| Crystal | Space group | Method | Average distance from the Si site to its 9 nearest neighbors [Å] |
|---|---|---|---|
| Y2PdSi | P21/m | r2SCAN | 2.951 |